Computed values

Compound	Symmetry	Case	Theory	Remark	Quadrupole coupling eQVzz/h of ⁴⁵Sc [MHz]
monoclinic HfO2	P21/c	Sc on Hf's site next to Ta on Hf's site, charge +1, spin 1/2, about C1 symmetry, nucleus: Sc with 7 O at 2.05 to 2.31 Å, part of the defect, 2.19 Å from the atom with the most spin	PBEsol on HSE06 geometries	not checked against measurements	-11.7